First-principles data

| crystal | space group | theory | result |
|---|---|---|---|
| Ba2CuTeO6 | No. 2 | r²SCAN | Pugh ratio (K/G) 2.16; longitudinal sound velocity 4.81 km s⁻¹; transverse elastic wave velocity v_t 2.58 km s⁻¹; average elastic wave velocity v_m 2.88 km s⁻¹; Debye temperature 353 K; lower limit of lattice thermal conductivity 0.94 W m⁻¹ K⁻¹ |
| Y2Co3Si | No. 166 | r²SCAN | magnetization 0.34 T; P(E_F) 19 % |
| CsRb3Se2 | No. 26 | r2SCAN+rVV10 | electron effective mass along c 0.29 m0; m_e* along b 0.29 m0; m_e* along a 0.30 m0 |
| TlTaS3 | No. 62 | r²SCAN | occupation n_6s per Tl atom 1.8; DOS-weighted average of E − E_VBM over occupied Tl 6s states -4.17 eV; occupation n_6p per Tl atom 0.9; occupation n_5d per Ta atom 3.5; occupation n_3p per S atom 4.5; DOS-weighted average of E − E_VBM over occupied S 3p states -2.56 eV |
| AgTe2Se3 | No. 71 | r2SCAN+rVV10 | interband ε_2 at 3 eV 8.9; interband ε_2 at 5 eV 2.5 |
| Ba2MnSe3 | No. 62 | r2SCAN+rVV10 | Pugh ratio (K/G) 1.78; longitudinal sound velocity 3.76 km s⁻¹; transverse elastic wave velocity v_t 2.13 km s⁻¹; average elastic wave velocity v_m 2.37 km s⁻¹; Debye temperature 227 K; lower limit of lattice thermal conductivity 0.46 W m⁻¹ K⁻¹ |
| YAlSe3 | No. 36 | r2SCAN+rVV10 | shear elastic modulus 15.0 GPa; elastic modulus 38.8 GPa; lateral contraction ratio ν 0.29; ρ 4.27 g/cc; bulk modulus B 28.3 GPa; Ranganathan–Ostoja-Starzewski anisotropy index 2.7 |
| Sr3Zn4 | Immm | r²SCAN | interband ε_2 at 3 eV 3.0; interband ε_2 at 5 eV 3.0 |